CO adsorbed on fluorinated rutile SnO2(110), with 4.7 terminal F and 4.7 bridging F per nm², coverage 0.78 per nm², intact by ωB97M-V//r2SCAN+rVV10 (remark: not checked against measurements; depends on the slab's thickness) => E_ads (negative for stable adsorption) -0.22 eV
H2Se on unpassivated, bare Cu(111), 1.14 intact molecules per nm² by RPBE (remark: the same calculation in r2SCAN+rVV10 missed its lab check) => E_ads (negative for stable adsorption) -0.08 eV
XeF2 adsorbed on bare α-quartz SiO2(0001), closed by siloxane bridges, coverage 0.70 per nm², intact by rev-vdW-DF2//r2SCAN+rVV10 (remark: not checked against measurements) => E_ads (negative for stable adsorption) -0.27 eV
GaEt3 adsorbed on fluorinated wurtzite ZnO(10-10), with 11.9 F per nm², coverage 0.75 per nm², intact by r2SCAN+rVV10 (remark: not checked against measurements; partly dissociated, with a bond stretched by over 18%; the surface is metastable, as it has a lower form; at best metastable, as a reacted form is lower in r2SCAN+rVV10; a bond of the surface opens) => E_ads (negative for stable adsorption) -1.33 eV
MoO2Cl2 on fluorinated cubic bixbyite In2O3(111) with F_br at 3.4 nm⁻², 0.56 intact molecules per nm² by HSE06-D3//r2SCAN+rVV10 (remark: not checked against measurements; a bond of the surface opens) => E_ads (negative for stable adsorption) -1.89 eV
cyclo[C(CH2CH3)CH2CH2CHCHCH] surface species on ruthenium (0001) by r2SCAN+rVV10//rev-vdW-DF2 (remark: the same calculation in rev-vdW-DF2 missed its lab check) => adsorption energy (negative values indicate binding) -2.98 eV, energy of formation from CH4(g) and H2(g) 5.65 eV
SiMe3(NHSiMe3) adsorbed on fluorinated monoclinic HfO2(-111), with 18.3 F per nm², 0.76 intact molecules per nm² by HSE06-D3//r2SCAN+rVV10 (remark: not checked against measurements; the surface is metastable, as it has a lower form; a bond of the surface opens) => E_ads (negative for stable adsorption) -0.92 eV
Si-terminated HfSi(210) (lattice constants b < c < a) with adsorbed SiH3I by optB88-vdW//rev-vdW-DF2 (remark: the same calculation in rev-vdW-DF2 missed its lab check; some starts fell apart, so it may be short-lived) => adsorption energy (negative values indicate binding) -1.87 eV, formation energy w.r.t. SiH4(g) + HI(g) + H2(g) -2.54 eV